Simulation summary

[DFT-r2SCAN] Lu2Te3 (R-3), neutral Te vacancy, 30-atom cell: mean outward shift of the defect site's first shell of neighbours = -0.108 Å, largest shift of a host atom = 0.205 Å
[DFT-r2SCAN] InN₃Sc₂ (P4/mmm), neutral missing N atom (next to 4 In and 2 Sc), simulation box of 48 atoms: mean outward shift of the defect site's first shell of neighbours = 0.029 Å, largest shift of a host atom = 0.148 Å
[DFT-r2SCAN] Hf₃InN (Cmcm), neutral missing In atom, simulation box of 30 atoms: mean outward shift of the defect site's first shell of neighbours = -0.040 Å, largest shift of a host atom = 0.091 Å
[DFT-r2SCAN] HfTiIr4Zn2 (P4/mmm), neutral Ti-on-Ir antisite, 32-atom cell: mean outward shift of the defect site's first shell of neighbours = 0.005 Å, largest shift of a host atom = 0.144 Å
[DFT-r2SCAN] AgRh₃Sb₄Sr₂ (P4̄m2), neutral missing Rh atom (4-fold site), simulation box of 30 atoms: mean outward shift of the defect site's first shell of neighbours = 0.184 Å, largest shift of a host atom = 0.203 Å
[DFT-PBEsol] Ba2LaNbO6 (I4/m), neutral La vacancy, 40-atom cell: mean outward shift of the defect site's first shell of neighbours = 0.006 Å, largest shift of a host atom = 0.637 Å
[DFT-PBEsol] CuGaSe₄Zn₂ (R3m), neutral missing Cu atom, simulation box of 32 atoms: mean outward shift of the defect site's first shell of neighbours = -0.068 Å, largest shift of a host atom = 0.124 Å
[DFT-r2SCAN] Cu₂Ge₄TaTi (P4mm), neutral missing Ge atom (next to 4 Ge, 2 Ta and 2 Ti), simulation box of 32 atoms: mean outward shift of the defect site's first shell of neighbours = -0.038 Å, largest shift of a host atom = 0.147 Å
[rVV10] Zr2Pd3Te10 (P-1), neutral Pd-on-Te antisite (site 1 of 5), 30-atom cell: mean outward shift of the defect site's first shell of neighbours = -0.044 Å, largest shift of a host atom = 0.873 Å
[DFT-r2SCAN] La₂OSn₂Y₂ (I4/mmm), neutral missing O atom, simulation box of 35 atoms: mean outward shift of the defect site's first shell of neighbours = 0.062 Å, largest shift of a host atom = 0.062 Å
[DFT-r2SCAN] Ge₂Ni₂Pd₄Si (Amm2), neutral Pd-on-Si antisite defect, simulation box of 36 atoms: mean outward shift of the defect site's first shell of neighbours = 0.150 Å, largest shift of a host atom = 0.557 Å
[DFT-r2SCAN] MoNb₃W₂ (P4mm), neutral Mo-on-Nb antisite defect (next to 4 Mo and 4 W), simulation box of 24 atoms: mean outward shift of the defect site's first shell of neighbours = -0.021 Å, largest shift of a host atom = 0.024 Å
[r2SCAN+D3(BJ)] Al2Te2ClI (Cm), neutral Cl vacancy, 36-atom cell: mean outward shift of the defect site's first shell of neighbours = -0.062 Å, largest shift of a host atom = 0.312 Å
[DFT-r2SCAN] NiHg4 (Im-3m), neutral Ni vacancy, 25-atom cell: mean outward shift of the defect site's first shell of neighbours = -0.053 Å, largest shift of a host atom = 0.067 Å
[DFT-r2SCAN] Al₂GaN₃ (P31m), neutral missing N atom (next to 4 Al), simulation box of 36 atoms: mean outward shift of the defect site's first shell of neighbours = -0.021 Å, largest shift of a host atom = 0.071 Å
[DFT-PBEsol] CuSnSb2 (I-42d), neutral Cu vacancy, 32-atom cell: mean outward shift of the defect site's first shell of neighbours = -0.328 Å, largest shift of a host atom = 0.332 Å
[DFT-r2SCAN] Al₃AsIn₄P₆ (R3m), neutral missing In atom (site 2 of 4), simulation box of 42 atoms: mean outward shift of the defect site's first shell of neighbours = -0.268 Å, largest shift of a host atom = 0.277 Å
[DFT-r2SCAN] Ba₂H₆LiNa (P4/mmm), neutral missing Na atom, simulation box of 40 atoms: mean outward shift of the defect site's first shell of neighbours = -0.001 Å, largest shift of a host atom = 0.103 Å
[DFT-r2SCAN] Au₂In₃PtY₃ (P31m), neutral Y-on-In antisite defect, simulation box of 27 atoms: mean outward shift of the defect site's first shell of neighbours = 0.011 Å, largest shift of a host atom = 0.123 Å
[DFT-r2SCAN] CN₂Ta₂W (P1), neutral missing W atom, simulation box of 36 atoms: mean outward shift of the defect site's first shell of neighbours = 0.071 Å, largest shift of a host atom = 0.092 Å
[DFT-r2SCAN] CuGaZr₄ (I422), neutral Ga-on-Zr antisite defect, simulation box of 24 atoms: mean outward shift of the defect site's first shell of neighbours = 0.000 Å, largest shift of a host atom = 0.067 Å
[DFT-r2SCAN] CuOY₃ (Cmcm), neutral missing O atom, simulation box of 30 atoms: mean outward shift of the defect site's first shell of neighbours = 0.071 Å, largest shift of a host atom = 0.098 Å
[DFT-r2SCAN] Bi₃GePd₄Sr₂ (P4̄m2), neutral missing Pd atom (site 2 of 3), simulation box of 30 atoms: mean outward shift of the defect site's first shell of neighbours = -0.096 Å, largest shift of a host atom = 0.102 Å
[DFT-r2SCAN] AgSnZnZr (Pmmm), neutral missing Zr atom, simulation box of 32 atoms: mean outward shift of the defect site's first shell of neighbours = -0.094 Å, largest shift of a host atom = 0.129 Å